DFT results

a (102)-oriented YCoC surface [P4_2/mmc, #131] was studied in r²SCAN, where its E_surf equals 1.92 J/m^2.
a (0001)-oriented Hf3Ta2Si3B surface [P6_3/mcm, #193] was studied in r²SCAN, where its E_surf equals 2.65 J/m^2.